Calculated properties

According to PBEsol at r2SCAN's lattice, an O dopant on a P site (OP) in gallium(III) phosphide (C3v-symmetric defect, net charge +1) has a mean distance from O to 3 Ga neighbours (for the defect's O, 64-site cell, one k-point) of 2.027 Å.